We ran r²SCAN on the (100) GeLa2MgO6 surface (P2_1/c) and found that its surface energy γ is 1.38 J/m2.
When CoN4NbSr3 (P-1) is calculated with r²SCAN, the ΔHf is -1.01 eV atom⁻¹.
When La2Ni2Se5 (P2_1/m) is calculated with r²SCAN+rVV10, the volume is 21.9 Å³/atom.
We ran r²SCAN+rVV10 on Cu2MoO6 (Pbcn) and found that its site magnetic moment (max.) is 0.83 μ_B, its magnetisation μ0M is 0.00 T and its energetic preference for ferromagnetism over the lowest-lying alternative ordering is -21 meV per magnetic atom.